Calculated properties

CH4* dissociation to CH3* + H* over ε-TaN(10-11) with N termination by optB88-vdW//rev-vdW-DF2 (remark: the same calculation in rev-vdW-DF2 missed its lab check) → barrier height from the adsorbed reactant to the transition state 0.35 eV, apparent activation barrier, referenced to the gas-phase reactant -0.11 eV
two-atom system of uncharged N and O in free space, lowest electronic state found, the interaction energy over the bare nuclei's repulsion by scalar-relativistic r2SCAN (remark: not checked against measurements) → Coulomb screening function at an internuclear distance of 0.6 Å 0.0509, Coulomb screening function at an internuclear distance of 0.7 Å 0.0254, Coulomb screening function at an internuclear distance of 0.8 Å 0.00941, Coulomb screening function at an internuclear distance of 0.9 Å -0.000546, Coulomb screening function at an internuclear distance of 1 Å -0.00615
surface reaction Ta(CH3O)* + H* → Ta* + CH3OH* on the Al-terminated Al3Ta(110) surface by harmonic transition-state theory on r2SCAN+rVV10//rev-vdW-DF2 (remark: the same calculation in rev-vdW-DF2 missed its lab check on barriers; only an estimate, as no saddle converged) → lg(kf/s⁻¹) at 200 °C, site-normalised, unit coverages -11.2, lg(kf/s⁻¹) at 300 °C, site-normalised, unit coverages -7.1, lg(kf/s⁻¹) at 400 °C, site-normalised, unit coverages -4.2, log10 of the reverse reaction rate per site in s⁻¹ at unit coverages and 300 °C 8.3
β-Si3N4(0001) with 6.0 NH2 and 6.0 NH per nm², after replacing 4.0 NH2 per nm² by F, reaction NH2(surface) + 1/2 F2(g) → F(surface) + 1/2 N2(g) + H2(g), 1.50 nm² cell by r2SCAN+rVV10 (remark: not checked against measurements) → integral reaction energy at this coverage, averaged from zero coverage -2.87 eV
gas-phase DEA reaction CF3OO + e⁻ → CF3O⁻ + O, parent molecule: trifluoromethylperoxyl radical by ωB97M-V//ωB97X-D3(BJ) (remark: not checked against measurements) → Eth (thermochemical, 0 K) -1.80 eV
reaction in water in which H2O2, acting with NH3, oxidizes the Ge–Si bond of Ge(SiH3)(OH)2-SiH3 (a molecular model of SiGe), 3 further explicit waters, etchant at 1 mol/L, its parts already together, multistep oxidation by r2SCAN-D4/SMD//B3LYP-D4 (remark: this method missed its lab check) → G(reactant complex) − G(separated reactants) at 25 °C 13.3 kJ/mol, Gibbs free energy of the first transition state (Si-O bond formation and H transfer) relative to the separated reactants at 25 °C 32.5 kJ/mol, free energy of INT1 (bond still intact) relative to isolated reactants at 25 °C 19.2 kJ/mol, Gibbs free energy of TS2 (Ge–Si bond cleavage) relative to the separated reactants at 25 °C 34.5 kJ/mol, ΔG of IM2 relative to isolated reactants at 25 °C (bond broken, vacated site empty) 16.7 kJ/mol, Gibbs energy of the third transition state relative to the separated reactants (Ge-O forms, Si-O forms and O-O breaks, 25 °C) 38.7 kJ/mol
the gas-phase reaction MoH2(EtCp)2 → MoH(EtCp)2 + H by ωB97M(2)//PBE0-D3(BJ) (remark: not checked against measurements) → enthalpy of reaction at 298 K 290.3 kJ/mol
InGaZnO4 (amorphous, bare surface), Cl atom (bonded to Al, and to Zn of the surface) of intact adsorbed AlCl3, coverage 0.86 per nm² by r2SCAN on r2SCAN+rVV10 geometries (remark: one small patch, and a learned potential made the glass) → Bader charge on Cl in the ground state -0.70 e, final-state Bader charge of Cl, including the core-hole charge 0.02 e, gain in QTAIM electron population of the adsorbate due to the core hole (exaggerates the charge transfer) 0.24
[Al(HP2O7)(OH)(H2O)3]⁻ in aqueous solution, octahedral, singlet, ligand bound by 2 phosphoryl O, protonated at phosphoryl O; ligand, in any protonation state: pyrophosphate by B3LYP-D4/C-PCM with no outer waters → largest harmonic wavenumber 3832 cm^-1
SrNi2Sb2 (strontium nickel antimonide) in I4/mmm, No. 139, r2SCAN structure by r2SCAN + Boltzmann transport with a constant mean free path (remark: not checked against measurements) → Δρ⊥/ρ0 (orbital, averaged over three axes, Bλ = 100 T·nm) 0.73 %, Δρ⊥/ρ0 (orbital, averaged over three axes, Bλ = 1000 T·nm) 24 %, orbital Δρ/ρ (B ∥ I, three-axis average, Bℓ = 100 T nm) 0.17 %, orbital Δρ/ρ (B ∥ I, three-axis average, Bℓ = 1000 T nm) 6.2 %
CH4 on an a-HfO2 surface with an OH density of 6.7 nm⁻², coverage 0.84 per nm², intact by r2SCAN+rVV10 (remark: one small patch, and a learned potential made the glass) → Bader charge on the adsorbate (net, positive for electron loss) -0.01 e, vacuum-level change caused by the adsorbate 0.00 eV
Σ97 (5 5 12)[1-10] symmetric tilt grain boundary in bcc Ta by RPBE (remark: not checked against measurements; may depend on the cell's size) → work of separation into two free surfaces 4.29 J/m²
gaseous CF3SH, name: trifluoromethanethiol by binary-encounter-Bethe (BEB) theory on Hartree-Fock orbitals with an ωB97M-V threshold (remark: not checked against measurements) → k_ion (Maxwellian electrons, kBT = 2 eV) 8.5e-17 m³/s, k_ion (Maxwellian electrons, kBT = 3 eV) 8e-16 m³/s, k_ion (Maxwellian electrons, kBT = 5 eV) 6e-15 m³/s, k_ion (Maxwellian electrons, kBT = 10 eV) 3.8e-14 m³/s
gas-phase dissociative ionization e⁻ + V(NEtMe)4 → V(NEtMe)3⁺ (rearranged) + NEtMe + 2 e⁻ by PBE0-D3(BJ)//ωB97X-D3(BJ) (remark: not checked against measurements) → Eth (thermochemical, 0 K) 8.45 eV
gas-phase reaction SiH3(OSiH3) → SiH3 + OSiH3 by CCSD(T)//PBE0-D3(BJ) (remark: not checked against measurements) → reaction enthalpy for bond cleavage at 298 K 537.5 kJ/mol
gas-phase abstraction MoH2Cp2 + H → MoHCp2 + H2 by PW6B95-D3(BJ)//ωB97X-D3(BJ) (remark: the same calculation in ωB97M-V missed its lab check on transition metals' reaction enthalpies) → ΔH_rxn at 298 K -152.2 kJ/mol